Within HSE06 on r2SCAN+rVV10 geometries, a free-standing (001) slab of monoclinic (P21/c) ZrO₂ with 6 cation layers (H₂O uptake: 2 per 27 Å² per face) (remark: not checked against measurements) is found to have a relative energy ΔE taking the bulk m-phase (P21/c) and isolated H₂O at 0 K as zero of 5.9 meV per cation.